DFT results

Mg₂In₃ (space group R3̄m, rhombohedral), (0001) face, 12.2 Å thick
functional: hybrid DFT (HSE06)
work function Φ: 4.14 eV

TaCu₂Al (space group P4mm, tetragonal)
functional: DFT (r2SCAN)
lattice parameter along the a axis: 2.823 Å
c lattice constant: 6.948 Å

MoRuGe (space group P6̄m2, hexagonal)
functional: hybrid DFT (HSE06)
density of states within about 0.2 eV of the Fermi energy: 0.282 states/eV per atom
Fermi-surface average of v_F: 6.306 10⁵ m/s

In₇As₅Sb₂ (space group Immm, orthorhombic), neutral v_As center (site 1 of 3), 28-atom cell, μ_i = μ_i(pure element)
functional: DFT (r2SCAN)
E_f: 0.06 eV

RuIr₃Si₂ (space group Pmc2₁, orthorhombic), Au_Ir center (next to 6 Ir, 2 Ru and 5 Si), sublattice concentration 1/12
functional: r2SCAN+rVV10
density of states within about 0.4 eV of the Fermi energy: 0.465 states/eV per atom

Li2Cd2In2Te5Se (space group P1)
functional: hybrid DFT (HSE06)
atomic volume: 32.6 Å³/atom

HgZn2S3 (space group P21), (110) surface, 11.4 Å film
functional: hybrid DFT (HSE06)
calculated minimum vertical band gap: 2.620 eV

AgCl (silver chloride) (space group R3m, rhombohedral), (112̄0) face, 6.3 Å thick
functional: DFT (r2SCAN)
CBM depth below vacuum: 4.43 eV
lab value: AgCl (Fm-3m): electron affinity 3 eV

MgSc5Se6 (space group C2/m), (010) surface, 11.5 Å film
functional: DFT-PBEsol
work function Φ: 3.22 eV

blue gold (AuIn₂)
functional: hybrid DFT (HSE06)
density of states within about 0.2 eV of the Fermi energy: 0.307 states/eV per atom
Fermi-surface average of v_F: 13.21 10⁵ m/s

VPd₇ (space group I4/mmm, tetragonal), (100) face, 7.7 Å thick
functional: hybrid DFT (HSE06)
density of states within about 0.2 eV of the Fermi energy: 0.455 states/eV per atom

KB2SbO6 (space group R-3), neutral Li interstitial, 40-atom cell
functional: r2SCANh
calculated widest gap in the density of states around E_F: 2.877 eV
calculated energy separation between the highest filled and lowest empty states: 1.120 eV
net μ_spin per cell: 1 Bohr magnetons
maximum site-projected spin moment: 0.206 Bohr magnetons

VCrFe₂ (space group F4̄3m, cubic)
functional: AM05
remark: doubtful
Fermi-surface average of v_F: 2.055 10⁵ m/s

La₂NiCu₃Si₄ (space group P4̄m2, tetragonal), Pt_Cu center (site 1 of 3), sublattice concentration 1/9
functional: DFT-PBEsol
lattice parameter along the a axis: 4.114 Å
c lattice constant: 9.754 Å
average nearest-neighbor distance at the 4-coordinate dopant site: 2.409 Å
ΔV/V (per-atom volumes): 0.752 %

In4Se3S (space group Pm)
functional: rVV10
atomic volume: 29.8 Å³/atom

MgZr₁₂Al₃ (space group P4/mmm, tetragonal), In_Al center (site 2 of 2), sublattice concentration 1/6
functional: DFT-PBEsol
energy of substitution: 0.11 eV